First-principles data

Formula	Symmetry	Method	Width of the hyperbolic region [eV]	Mean imaginary part of the interband dielectric function from 800 to 2500 nm
Au₂GaSb	R3m, No. 160	r²SCAN	0.00	49
Sr₂MgZn₃Al₄	P4̄m2, No. 115	r²SCAN	0.00	20
YPdSn₃	I4mm, No. 107	r²SCAN	0.00	43
Ca₂Au₄Ga₃Sn	P4̄m2, No. 115	r²SCAN	0.00	38
Sr₂TiRuO₆	P4/mmm, No. 123	r²SCAN	0.86	0.11
AsTe₃	Cmmm, No. 65	r2SCAN+rVV10	0.00	45
MgPd₆Al₈	R3̄, No. 148	r²SCAN	0.00	19
Y₃Rh₉In₃Si₂	P6̄2m, No. 189	r²SCAN	0.00	36
Mg₂AuGe	P4/mmm, No. 123	r²SCAN	0.00	32
Ba₂Zn₃	Cmce, No. 64	r²SCAN	0.00	40
ScMg₂Co	P4mm, No. 99	r²SCAN	0.00	35
La6Mg5Ga	Cmmm	r²SCAN	0.00	34
Mg₂Pd₃Pt₃	Pmmm, No. 47	r²SCAN	0.00	36
La4NiGa	C2/c	r²SCAN	0.00	50
Hf₃Mo₂Ag	P4/mmm, No. 123	r²SCAN	0.00	48
Ba₂Ir₃ZnSn₄	P4̄m2, No. 115	r²SCAN	0.00	33